Computed values

[PBEsol (partly with r2SCAN force constants) + T-matrix and Boltzmann transport] corundum-type Ga2O3, Mg at the Ga position (Mg_{Ga}), defect charge -1, concentration 1e20 cm⁻³, carrier-phonon scattering not included (remark: the same calculation in r2SCAN missed its lab check on dopants that give free carriers): mean phonon-defect scattering rate from the mass change alone (1.5 THz) = 0.11 ns⁻¹, mean phonon-defect scattering rate from the mass change alone (2 THz) = 0.36 ns⁻¹, mean phonon-defect scattering rate from the mass change alone (3 THz) = 2.0 ns⁻¹, mean phonon-defect scattering rate from the mass change alone (4 THz) = 10 ns⁻¹, mean phonon-defect scattering rate from the mass change alone (6 THz) = 36 ns⁻¹, mean phonon-defect scattering rate from the mass change alone (8 THz) = 42 ns⁻¹
[r2SCAN on HSE06 geometries] Si, substitutional Fe atom (Fe_{Si}), charge -1, spin 5/2, about Td symmetry, nucleus: Si with 3 Si at 2.34 Å and 1 Fe at 2.39 Å, 2.39 Å from the atom with the most spin, mean of 4 alike: net spin on the atom (in its Voronoi cell) = 0.136 electrons
[scalar-relativistic r2SCAN] an isolated pair of neutral Zn and Ir atoms, lowest electronic state found, relative to the separate atoms (remark: not checked against measurements): interaction energy (0.35 Å apart) = 8045.7 eV, interaction energy (0.4 Å apart) = 5459.3 eV, interaction energy (0.45 Å apart) = 3837.3 eV, interaction energy (0.5 Å apart) = 2759.0 eV, interaction energy (0.6 Å apart) = 1451.7 eV, interaction energy (0.7 Å apart) = 790.2 eV
[LAK on r2SCAN geometries] amorphous InGaZnO_x (In/Ga/Zn molar ratio 5/1/3), O atom (bonded to 3 In and 1 Zn; 3.63 Å from the defect) at an O vacancy (charge 0; the missing O was bonded to 2 In and 2 Zn; nearest metals Zn at 1.7 Å, Zn at 1.8 Å, In at 2.4 Å, In at 2.7 Å and Zn at 2.7 Å) (remark: such values missed their lab check; a learned potential made the glass): quadrupole coupling C_Q of ¹⁷O = 1.36 MHz
[rev-vdW-DF2] atomic H adsorbed on Al/Ni-terminated NiAl(110) precovered with 0.6 Ni(Cp) per nm², simulation cell of 1.64 nm² in the surface plane (remark: this method missed its lab check on clean surfaces; the clean surface's cell may differ in width): change in adsorption energy from the clean surface (positive if weaker) = -0.05 eV
[r2SCAN on r2SCAN+rVV10 geometries] porous OSG low-k dielectric (SiCOH) with Si:CH3 = 3:2 (represented by Si27C18O45H54), reaction Si-O + NH3 → Si-NH2 + H-O of one molecule with one Si-O bond, attack at the Si of one SiO3C1 unit, 1.62 Å bond taken as typical, leaving O shared by 2 Si with a bridging angle of 141° (remark: barely checked against measurements; the glass is a bond-switching model; probably about 0.2 eV too low, to judge by coupled cluster on molecules): transition-state energy (relative to the free gas and the empty glass) = 1.75 eV, activation barrier (from the molecule's lowest state beside the bond) = 1.93 eV
[PBEsol ΔSCF on r2SCAN+rVV10 geometries] α-cristobalite SiO2(101) surface with 4.9 single silanol groups per nm², O atom (in Cl3GaHHfO2; bonded to Ga and Hf) of the adsorbed product of the step Ga-O-H* + HfCl4 → Ga-O-HfCl3* + HCl (earlier: GaMe3 binds at O-H and loses Me as CH4, then H2O replaces the grafted group's Me with OH, releasing CH4 (twice)), areal coverage of 0.61 per square nanometer (remark: its lab check passed, but had no case like this; the product may have lower forms): core-level O 1s binding energy (from the vacuum level of the adsorbate-free surface, calibrated to one measured line) = 536.62 eV, core-level O 1s binding-energy shift (relative to the substrate's own line) = -1.33 eV
[DD-PBE0] hydrogen interstitial defect in a-In-Zn-O, In/Zn = 2/1, 168-atom cell, configuration 3, Fermi energy at the conduction band edge, ½H2 reference (remark: a learned potential made the glass; the activation energy is too high, to judge by measurements): lowest formation energy plus long-range migration barrier (charge +1) = 0.11 eV